Simulation summary

- second transition state in the aqueous cleavage of the Si-C bond of Si(OH)3-C6H5 (a cluster model of a low-k film, as made or after a plasma) by HF, 3 further explicit waters, etchant at 1 mol/L, direct path with no adduct; at this point: Si-F forms and Si-C breaks: ωB97M-V/SMD//B3LYP-D4 Si-C WBO (bond to leaving group) 0.29, IAO partial charge of the central Si 1.91 e, leaving-carbon IAO charge -0.38 e, Wiberg bond order (WBO) of the forming silicon–fluorine bond 0.12
- second transition state in the aqueous cleavage of the Si-C bond of Si(OH)2F-CH3 (a cluster model of a low-k organosilicate) by two HF, 3 further explicit waters, etchant at 1 mol/L, its parts already together, associative path; at this point: Si-F forms and 2 H transfers: ωB97M-V/SMD//B3LYP-D4 Si-C WBO (bond to leaving group) 0.80, IAO partial charge of the central Si 1.88 e, leaving-carbon IAO charge -0.93 e, Wiberg bond order (WBO) of the forming silicon–fluorine bond 0.14
- intermediate in the aqueous cleavage of the Si-C bond of SiF3-CH2OH (a cluster model of a low-k film, as made or after a plasma) by water, 3 further explicit waters, in pure water, associative path; at this point: adduct: ωB97M-V/SMD//B3LYP-D4 Si-C WBO (bond to leaving group) 0.74, IAO partial charge of the central Si 1.90 e, leaving-carbon IAO charge -0.49 e, Si–O Wiberg index for the newly created bond 0.67
- intermediate in the aqueous cleavage of the Si-C bond of Si(OH)2F-CH2SiH3 (a cluster model of SiC or SiCO) by H3PO4, 3 further explicit waters, etchant at 1 mol/L, associative path; at this point: adduct: ωB97M-V/SMD//B3LYP-D4 Si-C WBO (bond to leaving group) 0.76, IAO partial charge of the central Si 1.83 e, leaving-carbon IAO charge -1.12 e
- second transition state in the aqueous oxidation of the Si-C bond of Si(OH)2F-CH2SiH3 (a cluster model of SiC or SiCO) by H2O2, 3 further explicit waters, etchant at 1 mol/L, multistep oxidation; at this point: C-O forms, Si-C breaks, O-O breaks and H transfer: ωB97M-V/SMD//B3LYP-D4 (remark: probably too high, as this functional overestimates saddles with a long O-O bond) Si-C WBO (bond to leaving group) 0.52, IAO partial charge of the central Si 1.89 e, leaving-carbon IAO charge -1.00 e
- third transition state in the aqueous cleavage of the Si-C bond of SiF3-CH2OH (a cluster model of a low-k film, as made or after a plasma) by HF2⁻, 3 further explicit waters, etchant at 1 mol/L, associative path; at this point: Si-C breaks and H transfer: ωB97M-V/SMD//B3LYP-D4 Si-C WBO (bond to leaving group) 0.34, IAO partial charge of the central Si 1.97 e, leaving-carbon IAO charge -0.49 e
- first transition state in the aqueous cleavage of the Si-C bond of Si(OH)F2-CH3 (a cluster model of a low-k organosilicate) by F⁻ with NH4⁺, 3 further explicit waters, etchant at 1 mol/L, its parts already together, associative path; at this point: Si-F forms: ωB97M-V/SMD//B3LYP-D4 Si-C WBO (bond to leaving group) 0.81, IAO partial charge of the central Si 1.91 e, leaving-carbon IAO charge -0.94 e, Wiberg bond order (WBO) of the forming silicon–fluorine bond 0.19
- reaction intermediate of Si–C bond cleavage by OH⁻ ions in water for Si(OH)3-CH3, a molecular cluster representing low-k SiCOH, 6 further explicit waters, etchant at 1 mol/L, associative path; at this point: adduct: ωB97M-V/SMD//B3LYP-D4 Si-C WBO (bond to leaving group) 0.75, IAO partial charge of the central Si 1.77 e, leaving-carbon IAO charge -0.93 e
- second transition state in the aqueous cleavage of the Si-C bond of SiF3-CH2SiH3 (a cluster model of SiC or SiCO) by water (helped by ethylenediamine), 3 further explicit waters, etchant at 1 mol/L, associative path; at this point: Si-O forms and H transfer: ωB97M-V/SMD//B3LYP-D4 Si-C WBO (bond to leaving group) 0.69, IAO partial charge of the central Si 1.84 e, leaving-carbon IAO charge -1.09 e, Wiberg bond order (WBO) of the forming silicon–oxygen bond 0.34
- the transition state in the aqueous cleavage of the Si-C bond of Si(OH)2-CH2 in the ring Si(OH)2CH2(SiH2CH2) (a cluster model of SiC or SiCO) by water, 3 further explicit waters, in pure water, direct path with no adduct; at this point: Si-O forms, Si-C breaks and 4 H transfers: ωB97M-V/SMD//B3LYP-D4 Si-C WBO (bond to leaving group) 0.19, IAO partial charge of the central Si 1.77 e, leaving-carbon IAO charge -1.25 e, Wiberg bond order (WBO) of the forming silicon–oxygen bond 0.64
- second transition state in the aqueous oxidation of the Si-C bond of Si(OH)F2-CH3 (a cluster model of a low-k organosilicate) by H2SO5, 3 further explicit waters, etchant at 1 mol/L, its parts already together, multistep oxidation; at this point: C-O forms, Si-C breaks, O-O breaks and 2 H transfers: ωB97M-V/SMD//B3LYP-D4 (remark: probably too high, as this functional overestimates saddles with a long O-O bond) Si-C WBO (bond to leaving group) 0.50, IAO partial charge of the central Si 1.97 e, leaving-carbon IAO charge -0.74 e
- intermediate in the aqueous cleavage of the Si-C bond of SiF3-CH2CH2SiH3 (a cluster model of SiC or SiCO) by acid hydrolysis with H3O⁺, 3 further explicit waters, etchant at 1 mol/L, associative path; at this point: adduct: ωB97M-V/SMD//B3LYP-D4 Si-C WBO (bond to leaving group) 0.77, IAO partial charge of the central Si 1.95 e, leaving-carbon IAO charge -0.73 e, Si–O Wiberg index for the newly created bond 0.33
- first transition state in the aqueous cleavage of the Si-C bond of Si(OH)3-CH2F (a cluster model of a low-k film, as made or after a plasma) by acid hydrolysis with H3O⁺, 3 further explicit waters, etchant at 1 mol/L, associative path; at this point: Si-O forms: ωB97M-V/SMD//B3LYP-D4 Si-C WBO (bond to leaving group) 0.76, IAO partial charge of the central Si 1.81 e, leaving-carbon IAO charge -0.37 e, Wiberg bond order (WBO) of the forming silicon–oxygen bond 0.17
- intermediate in the aqueous cleavage of the Si-C bond of Si(OH)F2-CH3 (a cluster model of a low-k organosilicate) by OH⁻ with N(CH3)4⁺, 3 further explicit waters, etchant at 1 mol/L, its parts already together, associative path; at this point: adduct: ωB97M-V/SMD//B3LYP-D4 Si-C WBO (bond to leaving group) 0.76, IAO partial charge of the central Si 1.85 e, leaving-carbon IAO charge -0.93 e